compound; space group; system; theory; remark; result
ScCuBe3Zn; P-6m2; -; r2SCAN; -; cell volume per atom 12.1 Å^3/atom
Li4BaAl6O12; I-43m; -; HSE06; -; calculated minimum direct band gap 4.72 eV
monoclinic HfO2; P21/c; (11-1) surface; r2SCAN; -; surface energy 1.26 J m-2
K3Pd8Hg; P3m1; -; r2SCAN; -; "elastic shear modulus 20 GPa; Young's modulus 54 GPa"
(101) Mg10Ni3O16 surface; Pmmn; NM calculation; r2SCAN; -; surface energy 2.06 J m-2
CaMgSe2; R-3m; -; r2SCAN; -; "hydrogenic donor binding energy 46.46 meV; orbit radius of a donor electron in the hydrogenic model 11.1 Å; effective static dielectric constant seen by a point charge 13.7"
BaAc3Cu2N4; Amm2; compare: mixture; RPBE against the same mixture relaxed again; -; RPBE energy relative to the mixture of competing phases 57 meV atom⁻¹
OsAsP; Pbca; -; r2SCAN; -; cell volume per atom 16.5 Å^3/atom
B20 CoSi; P213; dilute Ta solute; r2SCAN; -; "heat of solution of tantalum on the silicon sublattice 0.55 eV; heat of solution of tantalum on the silicon sublattice at the solubility limit 1.72 eV; volume change per Ta atom substituting for Si 8.4 Å^3; solute–vacancy binding energy of Ta substituting for Si 0.25 eV"
YThBeAl2Si3; P3m1; -; r2SCAN; -; K0 96 GPa
Fe3Al8; C2/c; -; r2SCAN; -; "maximum local magnetic moment 1.18 μ_B; saturation magnetization 0.00 T; modulus of the electron spin polarization P(EF) 0.00 %; energy gain of the FM state over the most stable alternative spin configuration -53 meV per magnetic atom"
(113) Lu8O11 surface; P1; -; r2SCAN; may be polar; surface energy 1.11 J m-2
Ac2Sn2O7; Fd-3m; -; G₀W₀@r2SCAN (with r2SCAN's spin-orbit coupling added); -; "calculated direct bandgap Eg,dir (G0W0 with SOC) 4.27 eV; calculated energy difference between the lowest direct and fundamental quasiparticle gaps (G₀W₀ including spin–orbit coupling) 0.00 eV"
(102) Y2RuIr surface; P4/mmm; -; r2SCAN; -; work function Φ 3.70 eV
BaCaU2Pt4; P2/c; -; r2SCAN; -; ΔHf -0.87 eV/atom
(001) Hf2S3 surface; Fddd; slab: large; the study of adsorption in BEEF-vdW (on RPBE's structures); -; Bayesian error estimate σ for the adsorption energy of hydrogen (BEEF-vdW) 0.18 eV
CdInAlSnN4; I-4; -; HSE06; -; calculated band gap 1.52 eV
LiAlTa2WO10; P-421m; -; r2SCAN; -; K0 149 GPa
NaCuHgHfO4; P2/m; Ni substitutional on Cu; the study of a defect (r2SCAN, against HSE06's band edges); -; defect formation energy (DFE) with EF at the center of the band gap, under defect-favoring growth conditions 1.33 eV
Ba2Ac2FeCrTi2O12; I-42d; -; r2SCAN; -; "maximum local magnetic moment 3.89 μ_B; saturation magnetization 0.00 T; energy gain of the FM state over the most stable alternative spin configuration -26 meV per magnetic atom"
Ti2Si2O7; C2/m; -; r2SCAN+U; -; cell volume per atom 11.1 Å^3/atom
(NH4)6Rb3Mg7Ru2F27; R-3; -; the study of doping limits (r2SCAN, against HSE06's band edges); -; n-type pinning energy below the CBM 3.78 eV
Fe4As2O9; P321; -; r2SCAN+U; -; cell volume per atom 12.9 Å^3/atom
1T-CrTe2; -; -; r2SCAN+rVV10; -; "interlayer sliding barrier 5.05 meV Å⁻²; sliding barrier ΔE_slide (larger value if there are two inequivalent gaps) 5.05 meV Å⁻²"